Simulation summary

## ordered Ge1.5Si1.5N4 in C2, +1.6% equibiaxial strain in (001)
DFT-PBEsol results
remark: doubtful
directionally averaged hole effective mass (harmonic mean): 1.422 m₀

## ordered Hf0.75Zr0.25O2 in Pmm2
DFT-PBE results
remark: doubtful: the result may have an error that comes from the set-up or the analysis
m_e*: 0.87 m₀

## TaBiBa2O6 in P4/mmm
PET-OMat-S (machine-learned potential) results
V/N: 16.3 A^3/atom

## Sn2LaKO6 in I-42m
DFT-r2SCAN results
enthalpy of formation: -2.38 eV per atom

## HfO2, nanosheet
HSEsol results
theoretical E_g (direct): 6.717 eV

## SnLiN in P6_3mc
SevenNet-0 (machine-learned potential) results
V/N: 16.3 A^3/atom

## Ge3Si5 in Amm2, +3% biaxial strain in the (001) plane
PBEsol0 results
theoretical VBM–CBM gap: 1.18 eV

## BaSrMoWO8 in I-4
DFT-PBEsol results
V/N: 15.4 A^3/atom

## ordered Cd0.5Zn0.5Te in P-4m2, +1.2% equibiaxial strain in (110)
DFT-PBE results
V/N: 32.5 A^3/atom

## AlRu2Mo in Fm-3m
DFT-PBEsol results
K_0: 266 GPa

## V3TiO8 in Immm
DFT-PBE results
D(E) averaged from about 0.4 eV below to about 0.4 eV above E_F: 0.475 states/eV per atom
spin polarization near the Fermi level: 87.76 %
highest spin magnetic moment among all atomic sites: 1.094 Bohr magnetons
relative energy vs. Cmmm ordering: 0.353 meV atom⁻¹

## SnSi5 in P3m1
DFT-PBE results
V/N: 22.7 A^3/atom